Calculated properties

| Compound | Symmetry | Method | RPA energy with respect to decomposition products [meV per atom] |
|---|---|---|---|
| gamma-Nb4N3 | I4/mmm | the RPA on the rivals' mixture (on r²SCAN's orbitals) | 34 |